Calculated properties

As measured, unstrained NbC (Fm-3m) has a Debye temperature of 742 K (from elastic constants, per gram-atom basis, average or preferred value). DFT-PBE predicts that hexagonal NbC (space group P63/mmc) (cell parameters taken from NbN) has an elastic Debye temperature of 618.5 K.
DFT-PBE predicts that orthorhombic Al4NbTi (space group Amm2) has a density of states within about 0.2 eV of the Fermi level of 0.636 states/eV per atom.